{"formula": "ilmenite-type MgSnO3", "sg": "R-3", "case": "(0001) surface, 9.4 Å film", "xc": "HSE06@PBE", "ionization potential [eV]": 7.42}